Simulation summary

r²SCAN gives O8Ra2Si2Zr in P4bm a magnetization M of 0.00 μB per atom. r²SCAN gives the (112) surface of BaLa2Se4 in I-42d a surface energy per unit area of 0.63 J m⁻². r²SCAN predicts that AlLaO6Te in P-6c2 (temperature: 300) has a c-axis lattice thermal conductivity at 300 K from the Boltzmann transport equation with r2SCAN of 11.31 W/mK. G₀W₀@r2SCAN predicts that AlMoO4 in C2/m has a calculated G₀W₀ quasiparticle gap to which the spectrum is aligned of 2.30 eV and a bandgap calculated with G0W0 of 2.30 eV. r²SCAN gives Au2O2Zn in I4/mmm a magnetization M of 0.00 μB per atom. r²SCAN predicts that ordered Cs1.5Na0.5HfO3 in Ima2 has a calculated VBM–CBM gap of 3.97 eV. Boltzmann equation in the hybrid HSE06 predicts that calcite-type aluminum orthoborate (temperature: 300) has a HSE06-BTE ⟨κl⟩ at 300 K of 42.17 W/mK, a HSE06-BTE phonon thermal conductivity at 300 K, minimised over all directions of 40.64 W/mK, a ratio of largest to smallest principal lattice thermal conductivity at 300 K from the phonon Boltzmann equation at the HSE06 level of 1.06, a mean relative phonon linewidth at 300 K (BTE, HSE06) of 0.60 % and a coherence fraction κC/κL at 300 K (HSE06, BTE) of 1.00 %. r²SCAN predicts that SrO2 (strontium peroxide) in I4/mmm has an optical permittivity ε_opt of 3.10, a wavenumber of the lowest optical phonon at the Γ point of 114 cm^-1, a highest Γ-point phonon frequency including LO–TO splitting of 928 cm^-1, a frequency of the softest polar mode of 167 cm^-1 and a static birefringence Δn(0) of 0.55. GGA-PBEsol predicts that Pt4TiV in Pmmm has a magnetization M of 0.00 μB per atom. r²SCAN gives CaCo2O4 in P-6 (spin-paired calculation) a bulk modulus B of 214 GPa. time-dependent r2SCAN gives CRu3Tc2 in P-6m2 a main EELS peak energy (TDDFT) of 30.1 eV. r²SCAN predicts that BeO3Pt in R-3c has an E_f of -1.45 eV/atom.